Ta8V [I4/mmm], hafnium atom occupying a tantalum lattice site (Hf_Ta) (14-fold site), 1-in-24 replacement; r²SCAN; cell parameter a 9.866 Å; c 3.270 Å; ⟨d_NN⟩ (dopant site, 14-fold coordination) 3.070 Å; change in average atomic volume 0.877 %
InAlB4N6 [P3m1], gallium atom occupying an indium lattice site (Ga_In), 1-in-4 replacement; r²SCAN; cell parameter a 2.790 Å; c 14.11 Å; ⟨d_NN⟩ (dopant site, 4-fold coordination) 1.921 Å; change in average atomic volume -1.511 %
D022 VAl3; GGA-PBEsol; cell parameter a 3.739 Å; c 8.249 Å [measured: a = 3.78, c = 8.322 Å (tetragonal)]
Y3NiAl3 [P-1]; GGA-PBEsol; cell parameter a 3.642 Å; lattice parameter b 5.962 Å; c 14.75 Å
HfS2, sheet; r²SCAN; cell parameter a 3.649 Å; geometric thickness (center to center of the outermost atoms) 2.864 Å
SrAg2GaSn [I4mm]; r²SCAN; cell parameter a 4.668 Å; c 10.86 Å
In3AlP3Sb [Pm], bismuth atom occupying an antimony lattice site (Bi_Sb), 1-in-4 replacement; r²SCAN; cell parameter a 7.300 Å; lattice parameter b 4.206 Å; c 7.351 Å; ⟨d_NN⟩ (dopant site, 4-fold coordination) 2.756 Å; change in average atomic volume 0.515 %
zinc-blende InP [F-43m], Na substituting for In, 1 in 16; r²SCAN; cell parameter a 5.923 Å; ⟨d_NN⟩ (dopant site, 4-fold coordination) 2.703 Å; change in average atomic volume 0.935 %
V3Mn4Ga [Pmmm], Hg substituting for Ga, 1 in 4; r²SCAN (remark: doubtful); cell parameter a 3.086 Å; lattice parameter b 4.262 Å; c 8.505 Å; ⟨d_NN⟩ (dopant site, 14-fold coordination) 2.854 Å; change in average atomic volume 3.041 %
Y3Cu4Si2 [C2/m]; r²SCAN; cell parameter a 10.37 Å; lattice parameter b 4.124 Å; c 8.163 Å
D024 TiPt3, iron atom occupying a titanium lattice site (Fe_Ti) (site 2 of 2), 1-in-8 replacement; r²SCAN; cell parameter a 5.544 Å; c 9.030 Å; ⟨d_NN⟩ (dopant site, 12-fold coordination) 2.776 Å; change in average atomic volume -0.326 %
CaPdNiAl5 [Imm2]; r²SCAN; cell parameter a 3.960 Å; lattice parameter b 7.254 Å; c 9.697 Å; D_calc 4.054 g/cm³; mean nearest-neighbor separation 2.496 Å; min. internuclear distance 2.277 Å
La2ScRh4Ge3 [C222], antimony atom occupying a germanium lattice site (Sb_Ge) (8-fold site), 1-in-9 replacement; r²SCAN; cell parameter a 5.960 Å; lattice parameter b 5.958 Å; c 10.90 Å; ⟨d_NN⟩ (dopant site, 8-fold coordination) 2.870 Å; change in average atomic volume 1.301 %
Zn2In2S5 [R3m]; r2SCAN+D3(BJ); cell parameter a 3.862 Å; c 45.43 Å; D_calc 4.419 g/cm³; mean nearest-neighbor separation 2.379 Å; average spacing between neighboring layers 15.14 Å [measured: a = 3.85, c = 46.27 Å (IIIa, 300 K)]
thortveitite-type Y2Si2O7, bromine atom occupying an oxygen lattice site (Br_O) (site 1 of 3), 1-in-21 replacement; HSE; cell parameter a 7.049 Å; lattice parameter b 8.955 Å; c 4.801 Å; ⟨d_NN⟩ (dopant site, 2-fold coordination) 2.927 Å; change in average atomic volume 3.443 %
MnGa3 [P4_2/mnm]; GGA-PBEsol; cell parameter a 6.151 Å; c 6.728 Å; D_calc 6.891 g/cm³; mean nearest-neighbor separation 2.395 Å; min. internuclear distance 2.375 Å
Ta4SiSe8 [F-43m], arsenic atom occupying a silicon lattice site (As_Si), 1-in-4 replacement; r²SCAN; cell parameter a 10.44 Å; ⟨d_NN⟩ (dopant site, 4-fold coordination) 2.633 Å; change in average atomic volume 1.014 %
NiAuSnBi [P3m1]; r²SCAN; cell parameter a 4.234 Å; c 5.420 Å; D_calc 11.51 g/cm³; mean nearest-neighbor separation 2.663 Å; min. internuclear distance 2.628 Å
Mg2Cu3P [P6_3/mmc], carbon atom occupying a phosphorus lattice site (C_P), 1-in-6 replacement; r²SCAN; cell parameter a 4.953 Å; c 7.656 Å; ⟨d_NN⟩ (dopant site, 6-fold coordination) 2.247 Å; change in average atomic volume -1.964 %
LuSbI6 [C2]; HSE06+D3; cell parameter a 7.522 Å; lattice parameter b 13.03 Å; c 7.582 Å; D_calc 5.000 g/cm³; mean nearest-neighbor separation 2.987 Å; cell angle beta (conventional cell) 108.9 deg
ScGaAlN3 [P6_3mc], phosphorus atom occupying a nitrogen lattice site (P_N) (next to 3 Al and 1 Sc), 1-in-18 replacement; r²SCAN; cell parameter a 3.296 Å; c 15.89 Å; ⟨d_NN⟩ (dopant site, 4-fold coordination) 2.383 Å; change in average atomic volume 3.429 %
BaZn2Bi2 [P-3m1], cadmium atom occupying a zinc lattice site (Cd_Zn), 1-in-12 replacement; r²SCAN; cell parameter a 4.730 Å; c 8.122 Å; ⟨d_NN⟩ (dopant site, 4-fold coordination) 2.942 Å; change in average atomic volume 1.021 %
Sc3Ga2Al3N8 [P3m1]; HSE; cell parameter a 3.268 Å; c 20.91 Å
BaSn2O3 [Pca2_1], nitrogen atom occupying an oxygen lattice site (N_O) (site 2 of 3), 1-in-12 replacement; r²SCAN; cell parameter a 9.547 Å; lattice parameter b 8.756 Å; c 5.842 Å; ⟨d_NN⟩ (dopant site, 2-fold coordination) 2.059 Å; change in average atomic volume -0.319 %